Calculated properties

compound & system & method & Re–Ge interatomic distance (4 closest Ge neighbours) [angstrom] \\
\hline
diamond-cubic Ge & substitutional Re dopant (ReGe), charge -1 & PBEsol & 2.38 \\